DFT results

When cubic potassium hexachlorostannate (+2% [111] uniaxial strain, lateral dimensions fixed) is calculated with DFT-PBEsol, the energy relative to the unstrained structure is 0.579 meV atom⁻¹ and the axial stress under uniaxial loading (tensile positive) is 0.476 GPa.
When cubic Ta₂MoHg (space group Fm-3m) (at a pressure of 8 GPa) is calculated with DFT-PBEsol (remark: doubtful), the density of states at the Fermi level is 0.259 states/eV per atom and the mean carrier speed at the Fermi energy is 2.451 10⁵ m/s.
When trigonal BaAlSiH (space group P3m1) (-1.6% (0001) biaxial strain) is calculated with DFT-PBE, the lowest optical-branch frequency at the BZ center (negative for an imaginary mode) is 139.7 cm⁻¹.
When rhombohedral SnGeTe₂ (space group R-3m) (-0.8% (0001) biaxial strain) is calculated with PET-OMat-S (machine-learned potential), the energy relative to the unstrained structure is 0.233 meV atom⁻¹ and the mean in-plane normal stress in the tension-positive convention is -0.267 GPa.